Simulation summary

According to hybrid DFT (HSE06), In2Al3As2Sb3 (R3m) (-4.5% biaxial strain in the (0001) plane) has a cell volume per atom of 27 Å³ per atom.
According to DFT (r2SCAN), Sn2SiGe5 (Cm) (+3% (001) biaxial strain) has a cell length a of 14.13 Å, a lattice constant b of 4.270 Å, a lattice parameter c of 7.095 Å, a crystallographic density D_x of 4.969 g cm⁻³, a mean nearest-neighbour (NN) spacing of 2.515 Å and a shortest Sn–X distance (X in the first shell) of 2.646 Å.
At the DFT (PBEsol) level, InAl3P3As (P3m1) (in the unit cell of InGa3P3As) shows a lowest zone-centre optic mode frequency (negative when imaginary) of 52.94 cm-1.
According to WC, YTiGe (P4/nmm) has a heat of formation of -0.8 eV atom⁻¹.